Formula	Symmetry	Case	Method	Remark	Surface energy referenced to the bulk and molecular H2 [J/m²]
Si2GeSn(11-20) surface	P3m1, no. 156	hydrogen-terminated film, 4.1 Å thick	r2SCAN	-	0.204
zinc-blende SiGe(110) surface	F-43m, no. 216	hydrogen-terminated film, 4.0 Å thick	SevenNet-l3i5 (machine-learned potential)	-	0.219
SnSi3(100) surface	Fmm2, no. 42	hydrogen-terminated film, 8.1 Å thick	PET-MAD-S 1.6 (machine-learned potential)	-	0.277
SnSi2Ge3(010) surface	Imm2, no. 44	hydrogen-terminated film, 12.1 Å thick	LAK	doubtful: it includes the strain energy of another functional's geometry	0.150
3C-silicon carbide(110) surface	-	hydrogen-terminated film, 15.4 Å thick	PBEsol	-	-0.034
SnGe2(11-20) surface	P-3m1, no. 164	hydrogen-terminated film, 8.6 Å thick	PET-OMat-S (machine-learned potential)	-	0.278
SnSiGe2(11-20) surface	R3m, no. 160	hydrogen-terminated film, 8.4 Å thick	LDA	doubtful: it includes the strain energy of another functional's geometry	0.102
SiSn(11-20) surface	P63mc, no. 186	hydrogen-terminated film, 6.3 Å thick	r2SCAN	-	0.303
silicon (Si)	-	(001) facet, hydrogen-terminated film, 9.6 Å thick	LDA	-	0.353
germanium (Ge)	-	(110) facet, hydrogen-terminated film, 10.0 Å thick	PBEsol	-	0.377
Ge2Si(001) surface	Cmcm, no. 63	hydrogen-terminated film, 9.9 Å thick	PET-OMat-S (machine-learned potential)	-	0.158
SnGe(100) surface	Pmma, no. 51	hydrogen-terminated film, 8.6 Å thick	PBEsol	-	0.352
Si3GeSn2(11-20) surface	P3m1, no. 156	hydrogen-terminated film, 8.4 Å thick	LDA	doubtful: it includes the strain energy of another functional's geometry	0.026
SiGe5(100) surface	I-4m2, no. 119	hydrogen-terminated film, 8.0 Å thick	r2SCAN	-	0.311
SnGe3(11-20) surface	R3m, no. 160	hydrogen-terminated film, 6.3 Å thick	r2SCAN	-	0.333
Sn2GeSi(11-20) surface	R3m, no. 160	hydrogen-terminated film, 8.5 Å thick	PET-OMat-S (machine-learned potential)	-	0.077